First-principles data

- N on O's site in amorphous InGaZnO4 of low density (5.24 g/cm³), at an O site originally bonded to Ga at 1.84 Å, Ga at 1.84 Å, Zn at 2.04 Å: DD-PBE0 (remark: a learned potential made the glass; not checked against measurements, and a related check on crystals missed; one site in one model) (+1/-1) charge transition level below the CBM 1.34 eV, (+1/-1) charge transition level above the VBM 2.40 eV
- O-site F dopant in amorphous InGaZnO (In/Ga/Zn = 3/2/1), O site, defect-free cell: d(O–Ga) = 1.89 Å, d(O–Zn) = 1.94 Å, d(O–In) = 2.18, 2.49 Å: r²SCAN (remark: a learned potential made the glass; not checked against measurements; one site in one model; in a larger cell the conduction band may take its electrons) (+1/-1) charge transition level below the CBM -1.61 eV